* diamond cubic silicon in Fd-3m, cubic, gallium–gallium complex (GaSi–GaSi), charge -1, spin 1/2, about D3d symmetry, nucleus: Si with 3 Si at 2.34 to 2.36 Å and 1 Ga at 2.38 Å, 2.38 Å from the atom with the most spin, mean of 6 alike: r²SCAN on HSE06 geometries (remark: the isotropic part lacks core polarization) isotropic ²⁹Si hyperfine parameter A_iso -8.94 MHz, ²⁹Si anisotropic hyperfine parameter b (with A∥ = a + 2b) -2.83 MHz